Simulation summary

Calculations on the Nb-F pair (Nb_Zr–F_i) in monoclinic ZrO2 (charge -2, spin 1, about C1 symmetry, nucleus: Zr with 7 O at 2.08 to 2.25 Å, 3.51 Å from the atom with the most spin) with hybrid DFT (HSE06) (remark: hardly checked against measurements for such a metal; the isotropic part is numerically unsure by about 3 MHz; the isotropic part lacks core polarization) yield a ⁹¹Zr Fermi contact term A_iso of -3.49 MHz. Calculations on the N-W pair (N_O–W_Hf) in hafnium zirconium oxide (HfZrO4) (Pc) (polar orthorhombic phase, Hf and Zr in alternate (001) planes, charge 0, spin 1/2, on the O site with 2 Hf and 1 Zr at a mean 2.11 Å, about C1 symmetry, nucleus: Zr with 7 O at 2.04 to 2.28 Å, 3.4 Å from the atom with the most spin) with DD-PBE0 on HSE06 geometries (remark: hardly checked against measurements for such a metal; the isotropic part is numerically unsure by about 3 MHz; the isotropic part lacks core polarization) yield a ⁹¹Zr Fermi contact term A_iso of -17.0 MHz.